PoO2 (Fm-3m) by r2SCAN → energy of formation -1.0 eV/atom; vs lab value: formation enthalpy = -60 kcal/mol (298 K)
Cs2NaAlP2 (Ibam) by rev-vdW-DF2 → energy of formation -0.6 eV/atom
Y₅C₃H₄ (R3̄m) by r2SCAN → energy of formation -0.6 eV/atom
TiReB (P6̄2m) by r2SCAN → energy of formation -0.6 eV/atom